Simulation summary

| formula | symmetry | system | theory | result |
|---|---|---|---|---|
| Ta$_{3}$NbC$_{4}$ | C2/m | +1% axial strain in the [001] direction | PW91 | density of states N(E) averaged over approximately E$_{F}$ ± 0.2 eV 0.341 states/eV per atom |
| NbCo$_{2}$Ti | P4/mmm | - | DFT-PBE | E$_{form}$ -0.24 eV per atom |
| TaTi$_{3}$C$_{4}$ | P$\bar{4}$3m | - | DFT-PBEsol | density of states N(E) averaged over approximately E$_{F}$ ± 0.2 eV 0.363 states/eV per atom |
| Nb2Ru4CuAl3 | Amm2 | - | DFT-PBEsol | density of states N(E) averaged over approximately E$_{F}$ ± 0.2 eV 0.529 states/eV per atom |